First-principles data

1. Mg2NiSi (space group P63/mmc): DFT-PBEsol single-crystal elastic constant C33 100.5 GPa, single-crystal elastic constant C44 58.42 GPa, polycrystalline Poisson's ratio ν (Hill average) 0.218, longitudinal acoustic velocity (polycrystalline average) 6.692 km/s, transverse acoustic velocity v_T in polycrystalline form 4.017 km/s, Debye temperature from elastic wave velocities 530.9 K